Al₉Co₂La (#141); r2SCAN; unscreened Drude plasma energy 2.37 eV; unscreened plasma energy (minimum over polarisation directions) 1.74 eV; lowest plasmon energy ħω_pl 15.69 eV; −ε1/ε2 at 633 nm 0.03; absorptance averaged over the solar spectrum in the opaque limit 39 %; visible transmittance T_vis at a film thickness of 10 nm 17 %
GePt₅Sc (#123); r2SCAN; unscreened Drude plasma energy 4.42 eV; unscreened plasma energy (minimum over polarisation directions) 3.82 eV; lowest plasmon energy ħω_pl 22.58 eV; absorptance averaged over the solar spectrum in the opaque limit 43 %; visible transmittance T_vis at a film thickness of 10 nm 11 %; width of the hyperbolic region 0.00 eV
BCoIr₂Sc (#123); r2SCAN; unscreened Drude plasma energy 3.49 eV; unscreened plasma energy (minimum over polarisation directions) 2.74 eV; lowest plasmon energy ħω_pl 15.11 eV; absorptance averaged over the solar spectrum in the opaque limit 51 %; visible transmittance T_vis at a film thickness of 10 nm 19 %; width of the hyperbolic region 0.18 eV
Pd₂Sr₂Zn (#71); r2SCAN; unscreened Drude plasma energy 4.67 eV; unscreened plasma energy (minimum over polarisation directions) 3.88 eV; lowest plasmon energy ħω_pl 7.15 eV; −ε1/ε2 at 633 nm 0.37; absorptance averaged over the solar spectrum in the opaque limit 42 %; visible transmittance T_vis at a film thickness of 10 nm 42 %
AgSe₄SrTe₂ (#121); r2SCAN+rVV10; unscreened Drude plasma energy 3.13 eV; unscreened plasma energy (minimum over polarisation directions) 2.97 eV; lowest plasmon energy ħω_pl 16.21 eV; −ε1/ε2 at 633 nm 0.62; absorptance averaged over the solar spectrum in the opaque limit 44 %; visible transmittance T_vis at a film thickness of 10 nm 47 %
GaMg₂Zn (#123); r2SCAN; unscreened Drude plasma energy 9.19 eV; unscreened plasma energy (minimum over polarisation directions) 9.04 eV; lowest plasmon energy ħω_pl 12.66 eV; −ε1/ε2 at 633 nm 1.6; absorptance averaged over the solar spectrum in the opaque limit 16 %; visible transmittance T_vis at a film thickness of 10 nm 19 %
La2PtAl6Si4 (R-3m); r2SCAN; unscreened Drude plasma energy 3.60 eV; unscreened plasma energy (minimum over polarisation directions) 2.01 eV; lowest plasmon energy ħω_pl 14.84 eV; absorptance averaged over the solar spectrum in the opaque limit 50 %; visible transmittance T_vis at a film thickness of 10 nm 26 %; width of the hyperbolic region 0.00 eV
Fe2CrGa (F-43m); r2SCAN; unscreened Drude plasma energy 4.18 eV; lowest plasmon energy ħω_pl 15.94 eV; −ε1/ε2 at 633 nm 0.10; absorptance averaged over the solar spectrum in the opaque limit 45 %; visible transmittance T_vis at a film thickness of 10 nm 24 %; average imaginary part of the interband relative permittivity (800–2500 nm) 24
Ca₂GaIn₆ (#65); r2SCAN; unscreened Drude plasma energy 5.62 eV; unscreened plasma energy (minimum over polarisation directions) 5.05 eV; lowest plasmon energy ħω_pl 11.60 eV; −ε1/ε2 at 633 nm 0.81; absorptance averaged over the solar spectrum in the opaque limit 25 %; visible transmittance T_vis at a film thickness of 10 nm 17 %
Ga₅RhRu₄ (#123); r2SCAN; unscreened Drude plasma energy 6.26 eV; unscreened plasma energy (minimum over polarisation directions) 5.29 eV; lowest plasmon energy ħω_pl 19.71 eV; absorptance averaged over the solar spectrum in the opaque limit 40 %; visible transmittance T_vis at a film thickness of 10 nm 41 %; width of the hyperbolic region 0.00 eV
CuPd₈Sr₃ (#160); r2SCAN; unscreened Drude plasma energy 2.97 eV; unscreened plasma energy (minimum over polarisation directions) 2.70 eV; lowest plasmon energy ħω_pl 9.25 eV; −ε1/ε2 at 633 nm 0.27; absorptance averaged over the solar spectrum in the opaque limit 43 %; visible transmittance T_vis at a film thickness of 10 nm 31 %
AlMn₄Mo (#216); r2SCAN; unscreened Drude plasma energy 2.36 eV; lowest plasmon energy ħω_pl 18.91 eV; absorptance averaged over the solar spectrum in the opaque limit 40 %; visible transmittance T_vis at a film thickness of 10 nm 15 %; average imaginary part of the interband relative permittivity (800–2500 nm) 48
CSeTi₃ (#63); r2SCAN; unscreened Drude plasma energy 2.47 eV; unscreened plasma energy (minimum over polarisation directions) 1.99 eV; lowest plasmon energy ħω_pl 20.53 eV; −ε1/ε2 at 633 nm 0.11; absorptance averaged over the solar spectrum in the opaque limit 43 %; visible transmittance T_vis at a film thickness of 10 nm 30 %
Au₃CuIn (#59); r2SCAN; unscreened Drude plasma energy 5.95 eV; unscreened plasma energy (minimum over polarisation directions) 5.41 eV; −ε1/ε2 at 633 nm 1.5; absorptance averaged over the solar spectrum in the opaque limit 24 %; visible transmittance T_vis at a film thickness of 10 nm 39 %; width of the hyperbolic region 0.00 eV
AlAu₃Sr₄ (#25); r2SCAN; unscreened Drude plasma energy 3.26 eV; unscreened plasma energy (minimum over polarisation directions) 2.30 eV; lowest plasmon energy ħω_pl 8.19 eV; −ε1/ε2 at 633 nm 0.83; absorptance averaged over the solar spectrum in the opaque limit 39 %; visible transmittance T_vis at a film thickness of 10 nm 53 %
AlPt₆Sn (#123); r2SCAN; unscreened Drude plasma energy 2.81 eV; unscreened plasma energy (minimum over polarisation directions) 2.72 eV; lowest plasmon energy ħω_pl 18.79 eV; absorptance averaged over the solar spectrum in the opaque limit 41 %; visible transmittance T_vis at a film thickness of 10 nm 11 %; width of the hyperbolic region 0.00 eV